## Sn₂Ni₂SrBa [#8], +0.75% equibiaxial strain in (001)
LDA results
density of states within about 0.2 eV of the Fermi energy: 0.610 states/eV per atom

## ReTa₂S₆ [#8]
HSE06+D3(BJ) results
density of states within about 0.2 eV of the Fermi energy: 0.284 states/eV per atom

## Zn₄Pb₄S₇Se [#156]
r²SCAN results
ρ: 5.447 g/cm^3
mean nearest-neighbour (NN) spacing: 2.509 Å
unit cell dimension a: 3.935 Å
lattice constant c: 31.68 Å
mean distance between the zinc site and the 4 closest atoms: 2.385 Å

## TaLaP₂ [#166]
AM05 results
volume: 20 Å3/atom

## BaPd2S4 [P21/m], -0.8% biaxial strain in the (001) plane
r²SCAN results
average electron effective mass: 0.85 m_0

## Al₃Co₄Ge [#123], at 10 gigapascals
r²SCAN results
density of states within about 0.2 eV of the Fermi energy: 0.310 states/eV per atom
spin polarisation in the vicinity of the Fermi level: 56.29 %
maximum local spin moment: 0.744 μ_B

## BaSbAs2 [C2/m]
PBEsol results
E_f: -0.6 eV atom⁻¹

## TiZr₃Ba₄O₁₂ [#123], at 8 gigapascals
PBEsol results
volume: 14 Å3/atom